First-principles data

1. B20 MnSi, +1% biaxial strain in the (001) plane, other dimensions held: PBEsol avg. NN distance rNN 2.272 Å, d_min(Si–first shell) 2.272 Å, longest Si–X distance (X = first-shell neighbor) 2.791 Å
2. EuPbS2 (europium lead sulfide) (R-3m, #166), on the lattice of YbPbS2: PBEsol avg. NN distance rNN 2.846 Å, mean distance between the europium site and the 6 closest atoms 2.819 Å
3. Al2B4N3As3 (Amm2, #38), on the lattice of Al2B4N3P3: r2SCAN+rVV10 avg. NN distance rNN 1.655 Å, average first-shell bond length around the As site 1.873 Å
4. TiNbS4 (titanium niobium sulfide), 2D sheet: PBE avg. NN distance rNN 2.464 Å, z_max − z_min of the atomic positions 3.078 Å, unit cell dimension a 3.341 Å, lattice parameter b 5.805 Å, mean distance between the titanium site and the 6 closest atoms 2.462 Å
5. Mg-La-Ga compound MgLaGa (P-62m, #189), on the lattice of MgGdGa: PBEsol avg. NN distance rNN 2.903 Å, mean distance between the lanthanum site and the 15 closest atoms 3.391 Å
6. InSe (indium selenide), 2D sheet, +0.75% biaxial strain in its plane: PBE avg. NN distance rNN 2.691 Å, z_max − z_min of the atomic positions 5.344 Å, d_min(In–first shell) 2.691 Å, longest In–X distance (X = first-shell neighbor) 2.831 Å
7. Pb2SSe (P4/nmm), +2.25% shear strain between [100] and [001]: rVV10 avg. NN distance rNN 3.021 Å, longest S–X distance (X = first-shell neighbor) 3.082 Å
8. Pb2HgSTe2 (P3m1, #156), on the lattice of Cd2HgSTe2: PBEsol avg. NN distance rNN 2.810 Å, mean distance between the lead site and the 4 closest atoms 2.941 Å